Computed values

MgHfN₂ (I4₁/amd), under uniaxial strain of +1.2% in the [100] direction
functional: r2SCAN meta-GGA
lattice constant c: 9.084 Å
density: 8.613 g/cm³
mean distance to the nearest neighbour: 2.184 Å
shortest distance from Hf to its first shell of neighbours: 2.178 Å
longest distance from Hf to its first shell of neighbours: 2.231 Å
mean transverse strain: -0.312 %